DFT results

| compound | symmetry | system | functional | remark | E$_{form}$ [eV] |
|---|---|---|---|---|---|
| A15 Mo$_{3}$Ge | Pm$\bar{3}$n | neutral vacant Mo site, molybdenum chemical potential at its upper limit | DFT (r2SCAN) | - | 1.9 |
| silicon pyrophosphate | P6$_{3}$/m | neutral vacant Si site, silicon chemical potential at its upper limit | DFT (r2SCAN) | - | 17.1 |
| Ba$_{5}$ScTi$_{4}$O$_{15}$ | Cm | neutral vacant Ti site, 2a position, fractional coordinates 0.1, 0, 0.46, titanium-rich environment | DFT (r2SCAN) | - | 12.0 |
| K$_{4}$HgAs$_{2}$ | R$\bar{3}$m | neutral vacant K site, 6c position, (x, y, z) = (0, 0, 0.39), potassium-rich environment | r2SCAN+rVV10 | - | 2.0 |
| Zn$_{4}$P$_{6}$N$_{12}$S | I$\bar{4}$3m | neutral vacant P site, phosphorus chemical potential at its upper limit | DFT (r2SCAN) | - | 8.6 |
| Ag3PS4 | Pmn21 | neutral Ag vacancy, site 4b at 0.22 0.3 0.45, Ag-rich | DFT (r2SCAN) | - | 0.6 |
| γ-silicon nitride | Fd$\bar{3}$m | neutral vacant Si site, 16d site (0.5, 0.5, 0.5), Si-rich conditions | DFT (r2SCAN) | - | 9.8 |
| BaAg$_{2}$Te$_{2}$ | Pnma | neutral vacant Ag site, 4c position, (x, y, z) = (0.06, 0.25, 0.55), silver-rich environment | r2SCAN+rVV10 | - | 0.3 |
| HfZr$_{3}$O$_{8}$ | P$\bar{1}$ | neutral vacant O site, 2i site at (0.05, 0.98, 0.38), O-rich conditions | DFT (r2SCAN) | - | 6.5 |
| Be$_{2}$SeS | I$\bar{4}$2d | neutral vacant S site, sulfur chemical potential at its upper limit | DFT (r2SCAN) | - | 5.5 |
| Ca6Ir2Ag | Immm | neutral Ag vacancy, site 2b at 0 0.5 0.5, Ag-rich | DFT (r2SCAN) | - | 1.2 |
| Pd$_{3}$Bi$_{2}$S$_{2}$ | C2/m | neutral vacant Pd site, 4g position, fractional coordinates 0, 0.22, 0, Pd-rich chemical potential | DFT (r2SCAN) | - | 0.9 |
| BiAlO$_{3}$ | R3m | neutral vacant Bi site, bismuth chemical potential at its upper limit | DFT (r2SCAN) | Another defect let the crystal relax to a form that is 3 meV per atom lower, so the crystal is unstable at 0 K, and these numbers are for the undistorted form | 6.6 |
| LaZn$_{3}$As$_{3}$ | Pnma | neutral vacant As site, 4c position, (x, y, z) = (0.14, 0.25, 0.57), arsenic-rich environment | DFT (r2SCAN) | - | 2.2 |
| lanthanum nickel borocarbide | I4/mmm | neutral vacant La site, lanthanum chemical potential at its upper limit | DFT (r2SCAN) | - | 4.5 |
| ZrGe2 | Cmcm | neutral Zr vacancy, Zr-rich | DFT (r2SCAN) | - | 3.1 |
| Ti$_{3}$Si | P4$_{2}$/n | neutral vacant Ti site, 8g position, fractional coordinates 0.03, 0.57, 0.25, Ti-rich chemical potential | DFT (r2SCAN) | - | 2.9 |
| Sc$_{6}$FeTe$_{2}$ | P$\bar{6}$2m | neutral vacant Fe site, iron chemical potential at its upper limit | DFT (r2SCAN) | - | 0.8 |
| Sc$_{2}$TeSe$_{2}$ | Immm | neutral vacant Te site, tellurium chemical potential at its upper limit | r2SCAN+rVV10 | - | 3.2 |
| PdSbSe | P213 | neutral Sb vacancy, Sb-rich | DFT (r2SCAN) | - | 1.7 |
| BiMnO3 | Pnma | neutral Mn vacancy, Mn-rich | r2SCAN+U | - | 3.3 |
| La$_{3}$Mg$_{2}$Au$_{3}$Tl | Amm2 | neutral vacant Mg site, magnesium chemical potential at its upper limit | DFT (r2SCAN) | - | 1.5 |
| ScSb3S6 | P21/m | neutral Sb vacancy, site 2e at 0.57 0.25 0.16, Sb-rich | r2SCAN+rVV10 | - | 1.8 |
| ScGe2 | Cmcm | neutral Ge vacancy, site 4c at 0 0.75 0.25, Ge-rich | DFT (r2SCAN) | - | 1.1 |